{"compound": "Sr/Sn co-substituted wurtzite GaN with cation-site fractions of 16.7% Sr and 16.7% Sn", "system": "zero external stress, random alloy modelled by one Ga32Sr8Sn8N48 SQS", "method": "r²SCAN+rVV10", "remark": "the gap is narrow, which makes responses unsure", "effective polar phonon frequency (⊥ c) [cm⁻¹]": 463, "effective polar phonon frequency along c [cm⁻¹]": 384}